Calculated properties

When a F substitutional on O in double perovskite NbInSr2O6 [P21/c, no. 14] (Wyckoff 4e, x = 0.26, y = 0.73, z = 0.46) is calculated with r²SCAN with HSE06 band edges (remark: further charges may be stable), the number of unpaired electrons in the +1 charge state is 0.00 and the number of unpaired electrons in the 0 charge state is 1.
We ran r²SCAN with HSE06 band edges on a C substitutional on N in Sr2PO3N [Pnma, no. 62] and found that its number of unpaired electrons in the +1 charge state is 2, its number of unpaired electrons in the 0 charge state is 1 and its number of unpaired electrons in the -1 charge state is 0.00.